Computed values

r²SCAN with HSE06 band edges predicts that Zr2Si on Si(001), with segregated As (remark: this method failed its lab check) has a φ_Bn of 0.34 eV and a φ_Bp of 0.77 eV. r²SCAN+rVV10 with HSE06 band edges gives monolayer α-In₂Se₃ (octahedral In down) supported on Ti(112̄0) (remark: the sheet didn't stay whole; this method failed a lab check: a barrier's change between two contacts, against spectra) a φ_Bn of -0.15 eV and a φ_Bp of 1.688 eV. r²SCAN+rVV10 with HSE06 band edges predicts that a Sb₂Se₃(100)/SrZnF₄(001) junction has a valence band offset ΔE_v (positive if lower in SrZnF₄) of 4.26 eV and a conduction band offset ΔE_c (positive if lower in SrZnF₄) of -2.05 eV. r2SCAN gives Mo₃Ge on Si(100) a specific interface energy γ_i of 1.39 J/m^2. r²SCAN+rVV10 gives GeS(100) grown on MgB₄(100) a separation work of 0.61 J/m^2 and a d_min (film–substrate) of 2.26 Å. r²SCAN+rVV10 with HSE06 band edges gives V(110) on LiCl(110) (rock salt structure) a φ_Bn of 2.39 eV. HSE06 gives W in place of Ti at the interface of C49-TiSi2(010) on Si0.5Ge0.5(001) (1.62×10¹⁴ per cm²) (remark: an idealized interface; the same calculation in r2SCAN failed its lab check) a relative energy of a dopant substituting for Ti in the 2nd atomic layer of C49-TiSi₂ (main interface site = 0) of 0.00 eV and an energy cost of moving the impurity from the main interface site to a substitutional Ti site in the bulk of C49-TiSi₂ of 0.88 eV. r2SCAN predicts that a substitutional Bi impurity (Ge or Si site) at the Si₀.₅Ge₀.₅-on-Si(110) interface (0.6 × 10¹⁴ atoms per square centimeter) (remark: the alloy is an ordered stand-in) has an interface segregation energy E_seg with respect to bulk Si of -0.02 eV and an E(solute at interface) − E(solute in bulk Si₀.₅Ge₀.₅) of 0.00 eV. r2SCAN gives the amorphous ZrO₂/crystalline Nb₃VN₄ interface, with 2 O/nm² at the interface (remark: a learned potential made the glass; this method failed its lab check) an effective metal work function of 4.276 eV. r²SCAN+rVV10 gives Ni(001) in contact with SrO-terminated SrTiO₃(001) (remark: this method failed a lab check: a work of adhesion's change between two substrates) an ideal work of separation (W_sep) of 1.13 J/m^2, a metal–substrate work of adhesion W_a (not exceeding 2σ_metal) of 1.13 J/m^2 and an angle of contact of 128 degrees. r²SCAN+rVV10 predicts that AlGaN₂(100) [wurtzite (11-20)] grown on Zn₂PN₃(100) has a separation work of 4.14 J/m^2, a d_min (film–substrate) of 1.94 Å and an interfacial dipole of 0.73 eV. r²SCAN+rVV10 predicts that LaRh(001) grown on MoO₃(100) has a d_min (film–substrate) of 2.01 Å and an interfacial dipole of -4.03 eV. r²SCAN+rVV10 gives Cc Ga2Se3(010) on Fm-3m PbSe(110) a separation work of 0.63 J/m^2, a d_min (film–substrate) of 2.42 Å and an interfacial dipole of 0.92 eV. r²SCAN+rVV10 predicts that P6/mmm NdGa2(10-12) on P4/nmm BaHCl(001) has a d_min (film–substrate) of 2.84 Å and an interfacial dipole of 0.88 eV. r²SCAN+rVV10 predicts that AlP(110) grown on CaNb₂O₆(010) has a separation work of 1.29 J/m^2, a d_min (film–substrate) of 1.81 Å and an interfacial dipole of 1.12 eV. r²SCAN+rVV10 predicts that Ni₃Se₂(101̄1) grown on WSe₂(0001) has a d_min (film–substrate) of 3.19 Å and an interfacial dipole of 0.07 eV. r2SCAN gives Ru2Si on Si(001), with segregated As a specific interface energy γ_i of -0.10 J/m^2. r²SCAN+rVV10 predicts that Cu(001) in contact with Al₂SiO₅(001) (remark: this method failed a lab check: a work of adhesion's change between two substrates) has an ideal work of separation (W_sep) of 0.89 J/m^2, a metal–substrate work of adhesion W_a (not exceeding 2σ_metal) of 0.89 J/m^2 and an angle of contact of 124 degrees. r²SCAN+rVV10 with HSE06 band edges gives an AgInSe₂(110)/tetragonal GeO₂(100) junction a valence band offset ΔE_v (positive if lower in GeO₂) of 2.90 eV and a conduction band offset ΔE_c (positive if lower in GeO₂) of 0.03 eV. r²SCAN with HSE06 band edges gives ZrAg on Ga₂AsP(001) (remark: this method failed its lab check) a φ_Bn of 0.88 eV and a φ_Bp of 0.93 eV. r²SCAN+rVV10 with HSE06 band edges predicts that a GaSb(110)/ZnSnAs₂(110) junction (remark: not checked against measurements) has a valence band offset ΔE_v (positive if lower in ZnSnAs₂) of 0.51 eV and a conduction band offset ΔE_c (positive if lower in ZnSnAs₂) of 0.49 eV. r²SCAN with HSE06 band edges gives Zn on GaAs(100) (remark: this method failed a lab check: a barrier's change between two contacts on one III–V crystal; this method failed a lab check: a barrier's change between two nitrides or other such compounds on Si or Ge) a φ_Bn of 0.67 eV and a φ_Bp of 0.55 eV. Experiment gives Zn on GaAs a Schottky barrier for electrons of 0.93 eV (n-type, excimer-laser-deposited Zn at 35 mJ/cm2, ideality factor 1.1, I-V and internal photoemission) and a Schottky barrier for holes of 0.35 eV (p-type, after heat-induced Zn penetration of native oxide). r2SCAN predicts that ScSi(010)/Si(001) interface with Sn substituted for Si (0.42 × 10¹⁴ atoms per square centimeter) (remark: the Fermi level reaches a band edge; an idealized interface; this method failed its lab check) has a change in electron barrier height upon doping of 0.00 eV. r²SCAN+rVV10 predicts that MoB(001) grown on InGaP₂(112) [zincblende (110)] (remark: this method failed a lab check: work of separation) has a separation work of 2.01 J/m^2.